Simulation summary

SOGGA gives Ta substituting for Sc (8-fold site) in Sc5Si3 (space group P63/mcm) (1 in 30) a density of states within about 0.4 eV of the Fermi energy of 0.719 states/eV per atom.
optB88-vdW gives cerium replacing titanium (Ce_Ti) (6-fold site) in TiO (space group #189) (11.1% Ce substitution) (remark: doubtful: the average over energy may be far from the value at the Fermi level itself, and can even change the other way) a density of states within about 0.4 eV of the Fermi energy of 0.305 states/eV per atom.
MS1 gives Hf substituting for Sc in MgLaSc2Pd4 (space group R-3m) (1 in 8) a density of states within about 0.4 eV of the Fermi energy of 0.616 states/eV per atom.
MACE-MPA-0 (machine-learned potential) gives oxygen replacing sulfur (O_S) in La8AsTe4S3 (space group #166) (1/6 substitution) an energy of substitution of -0.46 eV.
GGA-PBEsol gives phosphorus replacing antimony (P_Sb) (4-fold site) in BaPdZnSb2 (space group #67) (1/12 substitution) an energy of substitution of 0.22 eV.
r2SCAN+D3(BJ) predicts that a neutral Bi vacancy (6-fold site) in ikunolite (Bi4S3) (space group R-3m) (28-atom cell) has a density of states within about 0.4 eV of the Fermi energy of 0.262 states/eV per atom.
GGA-PBEsol predicts that Ti4Ru (space group #166) has a density of states within about 0.2 eV of the Fermi energy of 1.038 states/eV per atom, a VRH shear modulus G of 68.81 GPa, a polycrystalline Young's modulus (Hill) of 179.2 GPa, a C11 of 236.0 GPa, a C12 of 109.7 GPa and a C13 of 98.91 GPa.
HSE06 hybrid DFT gives CuHg2GaTe4 (space group #82) a calculated largest energy gap near the Fermi level of 0.622 eV and a calculated gap between the highest occupied and lowest unoccupied levels of 0.622 eV.
r2SCAN meta-GGA predicts that copper replacing palladium (Cu_Pd) (site 2 of 3) in YSc4Pd5 (space group #123) (1/20 substitution) has a unit cell dimension a of 3.346 Å, a lattice constant c of 16.54 Å, a mean dopant–neighbour distance over the 13 closest atoms of 3.065 Å and a per-atom volume change ΔV/V_0 of -0.221 %.
r2SCAN meta-GGA predicts that a neutral nitrogen-site vacancy (V_N) (site 2 of 3) in Ga2AlN3 (space group #115) (supercell of 48 atoms) (remark: doubtful: the moment doesn't fit the electron count, so bands are partly filled on this k-mesh) has a net magnetic moment of the simulation cell (spin only) of 0.555 Bohr magnetons and a maximum atom-resolved spin moment of 0.050 Bohr magnetons.
r2SCAN meta-GGA predicts that NaScTi2O6 (space group R3) has a unit cell dimension a of 5.256 Å, a lattice constant c of 13.72 Å, a density ρ of 3.941 g/cm^3, a nearest-neighbor distance averaged over all atoms of 1.931 Å and an average distance between Ti and its 3 nearest neighbours of 1.867 Å.
r2SCAN meta-GGA predicts that Cu2ZnGeS4 (space group #5) has an electron band mass of 0.18 m₀.